Simulation summary

Calculations on the (1 0 0) surface plane of tantalum tungsten nitride (TaWN₂) in Pmn2₁ (t_film = 7.6 Å) with DFT-PBEsol yield a density of states within about 0.2 eV of the Fermi energy of 0.399 states/eV per atom.
With DFT (r2SCAN), we obtain for a neutral native tellurium interstitial in Cd₃Se₂Te₄Zn₃ in P3m1 (36-atom supercell, referenced to the pure elements) (remark: doubtful: it includes the strain energy of another functional's geometry) a ΔEf of 1.85 eV.
Calculations on CoCu₄ intermetallic in C2/m with DFT-PBEsol yield a magnetic moment of 0.28 μB/atom.
With DFT-PBEsol, we obtain for the (1 1 1) surface plane of CuRu₃ intermetallic in Pm-3m (t_film = 6.5 Å) a density of states within about 0.2 eV of the Fermi energy of 1.454 states/eV per atom, a spin polarization around the Fermi energy of 5.14 % and a maximum site-projected spin moment of 0.421 μ_B.